{"formula": "the reaction CH2NH* → CH2* + NH* on Ru(10-11)", "xc": "rev-vdW-DF2", "remark": "this method missed its lab check", "activation barrier relative to the adsorbed reactant [eV]": 1.21, "TS energy vs. gas-phase reactant [eV]": -1.23}
{"formula": "formation of cyclo[C(CHCH2)CHCHCHCHCH]* and H* from cyclo[C(CHCH3)CHCHCHCHCH]* on the Mo(110) facet", "xc": "optB88-vdW//rev-vdW-DF2", "remark": "the same calculation in rev-vdW-DF2 missed its lab check", "activation barrier relative to the adsorbed reactant [eV]": 0.39}